## Pt4Ni(110) slab (I4/m), 12.9 Å thick film
DFT-PBEsol results
D(E) averaged from about 0.2 eV below to about 0.2 eV above EF: 1.785 states/eV per atom
spin polarisation in the vicinity of the Fermi level: -17.22 %
largest on-site spin moment: 0.674 Bohr magnetons

## NbPd14Ag (P4/mmm), Zn_Pd defect (site 1 of 5), site fraction 1/28
DFT (r2SCAN) results
length of lattice vector a: 5.607 Å
lattice parameter c: 7.691 Å
mean dopant-site bond length (CN = 12): 2.747 Å
relative change in mean atomic volume: -0.335 %

## Zr4Pd3PtGe4 (Pm)
MACE-MPA-0 (machine-learned potential) results
transverse elastic wave velocity in the polycrystal: 2.856 km s⁻¹
elastic Debye temperature θD: 366.3 K

## SiSSe (P-1), As substituting for S, 1 in 12
r2SCAN+rVV10 results
remark: doubtful: it includes the strain energy of another functional's geometry
substitution energy E_sub: 2.13 eV

## Y2Pt3AuAl4 (P-4m2), neutral V_Al defect (site 1 of 3), 30-atom simulation cell
DFT (r2SCAN) results
average outward displacement of the defect's nearest neighbors: -0.122 Å
max. displacement of host atoms: 0.124 Å

## barium aluminum sulfide(100) slab (P4/nbm), 15.3 Å thick film
DFT-PBEsol results
VBM depth below vacuum: 6.26 eV

## Co2ZrGe2 (Fmmm)
WC results
theoretical energy band gap: 0.00 eV

## GaB3N2P2 (Cm), neutral B-on-Ga antisite (3-fold site), 32-atom cell, from the pure elements
DFT (LDA) results
remark: doubtful: it includes the strain energy of another functional's geometry
energy of formation: -0.20 eV

## Fe5Ir (P4/mmm)
DFT (r2SCAN) results
atomic volume: 12.4 Å³ per atom

## U2N2Te (I4/mmm), C_N defect, site fraction 1/10
BEEF-vdW results
D(E) averaged from about 0.4 eV below to about 0.4 eV above EF: 1.329 states/eV per atom
spin polarisation in the vicinity of the Fermi level: 96.92 %
M_tot per cell: 19 Bohr magnetons
largest on-site spin moment: 1.934 Bohr magnetons

## NiIn2GeO6 (R3)
HISS results
theoretical largest energy gap near the Fermi level: 4.178 eV
theoretical gap between the highest occupied and lowest unoccupied levels: 4.178 eV
largest on-site spin moment: 1.772 Bohr magnetons

## LiO (P42/mnm), neutral H interstitial, 32-atom cell
DFT-PBEsol results
remark: doubtful
M_tot per cell: 0.025 Bohr magnetons
largest on-site spin moment: 0.106 Bohr magnetons

## TlCdInBr6(11-20) slab (P312), 3.5 Å thick film
DFT-PBEsol results
conduction band minimum below the vacuum level: 3.61 eV

## BaSrMg4 (F-43m), neutral Sr interstitial, 24-atom cell, from the pure elements
LAK results
remark: doubtful: it includes the strain energy of another functional's geometry
energy of formation: 2.48 eV

## strontium iron rhenium oxide(100) slab (I4/m), 11.0 Å thick film
DFT (r2SCAN) results
remark: doubtful
conduction band minimum below the vacuum level: 3.90 eV

## HfPd3Ga2 (P-3m1), Cu_Pd defect (next to 7 Ga, 1 Hf and 6 Pd), site fraction 1/18
hybrid DFT (HSE06) results
D(E) averaged from about 0.4 eV below to about 0.4 eV above EF: 0.350 states/eV per atom

## Ta4Nb5(100) slab (I4/mmm), 9.8 Å thick film
DFT (r2SCAN) results
D(E) averaged from about 0.2 eV below to about 0.2 eV above EF: 0.789 states/eV per atom

## CoNiCu (P4mm), (110) surface, 3.5 Å film
DFT (r2SCAN) results
surface energy: 2.19 J/m²

## Zr2Nb, (100) film, t ≈ 8 Å, outermost Nb atoms replaced with V
hybrid DFT (HSE06) results
D(E) averaged from about 0.2 eV below to about 0.2 eV above EF: 0.966 states/eV per atom

## La2InGa (P4/mmm), Cu_Ga defect, site fraction 1/8
optPBE-vdW results
D(E) averaged from about 0.4 eV below to about 0.4 eV above EF: 0.808 states/eV per atom

## ZrTiAs (I4/mmm)
r2SCAN+SOC results
remark: doubtful: it includes the strain energy of another functional's geometry
formation energy from the elements: -1.12 eV/atom

## CdCl2-type anhydrous magnesium chloride, sheet, 1L nanosheet
PBEsol+D3 results
conduction band minimum below the vacuum level: 2.12 eV

## K2NiCl5 (I4mm)
DFT (LDA) results
total magnetic moment per atom: 0.12 μB per atom

## SrSc2FeO6 (R-3)
BEEF-vdW results
D(E) averaged from about 0.4 eV below to about 0.4 eV above EF: 0.350 states/eV per atom
spin polarisation in the vicinity of the Fermi level: -96.06 %
largest on-site spin moment: 1.805 Bohr magnetons